Computed values

[DFT (r2SCAN)] luzonite-type Ga3AlAs4, Ni at the Ga position (Ni_Ga), ordered alloy: distance from the Ni atom to its nearest neighbour, As (charge 0) = 2.36 Å, displacement of the Ni atom from the lattice site (charge 0) = 0.01 Å, distance from the Ni atom to its nearest neighbour, As (charge -1) = 2.34 Å, displacement of the Ni atom from the lattice site (charge -1) = 0.14 Å, distance from the Ni atom to its nearest neighbour, As (charge -2) = 2.32 Å, displacement of the Ni atom from the lattice site (charge -2) = 0.01 Å